Calculated properties

Rb2PtS2 (space group Immm), -3.6% uniaxial strain along [100], other dimensions held
functional: r²SCAN
mh* (harmonic average over directions): 1.396 m_e

Ge2CO6 (space group C222)
functional: PBE
remark: doubtful
mh* (harmonic average over directions): 3.323 m_e

orthorhombic Al₃B₅N₈ (space group Pmm2), at p = 3 GPa
functional: rev-vdW-DF2
remark: doubtful
mh* (harmonic average over directions): 1.109 m_e

cubic GeTiO₄ (space group F-43m)
functional: PBE
remark: doubtful
mh* (harmonic average over directions): 2.311 m_e

orthorhombic Si₂CO₆ (space group C222)
functional: r²SCAN
remark: doubtful
mh* (harmonic average over directions): 2.426 m_e

rhombohedral BaMnO₃ (space group R3m)
functional: optB88-vdW
remark: doubtful
mh* (harmonic average over directions): 3.384 m_e

cubic Cs₂NaAlCl₆ (space group Fm-3m)
functional: r²SCAN
remark: doubtful
mh* (harmonic average over directions): 1.682 m_e

CsNiCl3-type CsCdBr₃
functional: PBEsol
remark: doubtful
mh* (harmonic average over directions): 0.928 m_e

rhombohedral Sn₃SSe₅ (space group R3), biaxial ε∥ = -0.75%, (0001) plane
functional: LAK
mh* (harmonic average over directions): 0.649 m_e

orthorhombic Pb₄Zr₂Sb₂O₁₃ (space group Imm2), at p = 6 GPa
functional: PBE
remark: doubtful
mh* (harmonic average over directions): 0.882 m_e

rhombohedral Tl₃SbTe₃ (space group R3m)
functional: GLLB-SC
mh* (harmonic average over directions): 0.814 m_e

monoclinic ordered Sn₀.₂₅Si₀.₇₅O₂ (space group P2/m), biaxial ε∥ = -0.8%, (001) plane
functional: PBEsol
mh* (harmonic average over directions): 1.368 m_e
strain energy: 1.651 meV atom⁻¹
⟨σ∥⟩ (tension positive): -3.417 GPa